Computed values

According to PBE, monoclinic Y4S5O (No. 8) has a hole effective mass mh* harmonically averaged over directions of 0.536 m_e.
At the RPBE level, cubic NiSi (nickel monosilicide) (No. 225) shows an enthalpy of formation of 0.10 eV per atom. As measured, NiSi (Pnma) has a formation enthalpy of -85.9 kJ/mol.
According to PBE, tetragonal CdSbAlS4 (No. 82) (remark: doubtful: it includes the strain energy of another functional's geometry) has an enthalpy of formation of -0.57 eV per atom.
At the PBEsol level, B2 MgAu (Pm-3m) shows a theoretical density of 10.60 g/cc, a mean nearest-neighbour (NN) spacing of 2.824 Å, a unit-cell parameter a of 3.261 Å and a mean distance between the magnesium site and the 8 closest atoms of 2.824 Å. In the lab, it shows a = 3.266 Å (CsCl type (B2)).